First-principles data

DFT (r2SCAN) predicts that V3AlC2 (P63/mmc) has an E_form of -0.61 eV/atom. hybrid DFT (HSE06) gives BeF48Mn16Sr7 (P31m, No. 157) an E_form of -3.23 eV/atom. DFT (r2SCAN) gives Bi2Pd2Sr (P4/nmm, No. 129) an E_form of -0.63 eV/atom. r2SCAN+D4 predicts that GePa3Se2 (Immm, No. 71) has an E_form of -1.11 eV/atom. DFT (r2SCAN) gives CSi (R-3m, No. 166) an E_form of -0.16 eV/atom. Experiment gives CSi (phase not stated) a formation enthalpy of -15 kcal/mol (298 K). r2SCAN+rVV10 gives Mn3O18Te3Y2 (P321, No. 150) an E_form of -2.00 eV/atom. DFT (r2SCAN) gives AlFeGa (I4mm, No. 107) an E_form of -0.12 eV/atom. DFT (r2SCAN) predicts that ORa (Fm-3m, No. 225) has an E_form of -2.53 eV/atom. r2SCAN+U+rVV10 gives Ni4(Se2O7)(SeO4)3 (Amm2) an E_form of -0.89 eV/atom. DFT (r2SCAN) predicts that Fe5Co4Si (Cmmm) has an E_form of -0.26 eV/atom. r2SCAN+U gives La2CrO6 (C2/c) an E_form of -3.02 eV/atom. DFT (PBEsol) predicts that ThPt12 (I4/mmm) has an E_form of -0.29 eV/atom. hybrid DFT (HSE06) predicts that MgO4SiZn (Pnma, No. 62) has an E_form of -2.51 eV/atom. r2SCAN+rVV10 gives KSrCaYTe4 (Imma) an E_form of -1.81 eV/atom. r2SCAN+U predicts that wolframite-type MnMoO4 (P2/c, No. 13) has an E_form of -2.07 eV/atom. When MnMoO4 (C2/m) is measured, the formation enthalpy is -284.8 kcal/mol (298 K, solution calorimetry). DFT (r2SCAN) predicts that B14Mg6O30S (R3, No. 146) has an E_form of -2.62 eV/atom. DFT (r2SCAN) gives ScW2Mo (P4/nmm) an E_form of 0.03 eV/atom. r2SCAN+rVV10 predicts that B3Be2Cu3Te8 (P222_1, No. 17) has an E_form of -0.02 eV/atom. DFT (r2SCAN) gives BrGeP (Pnnm, No. 58) an E_form of -0.28 eV/atom. r2SCAN+rVV10 predicts that BiK2STe (P-1, No. 2) has an E_form of -0.89 eV/atom. DFT (r2SCAN) gives KAlTiGeO6 (C2) an E_form of -2.64 eV/atom. DFT (r2SCAN) gives CuMgSm (P-62m, No. 189) an E_form of -0.19 eV/atom. DFT (r2SCAN) gives N4O4Si5 (Pca2_1, No. 29) an E_form of -2.10 eV/atom. r2SCAN+U gives FeKO8Si3 (P3, No. 143) an E_form of -2.73 eV/atom.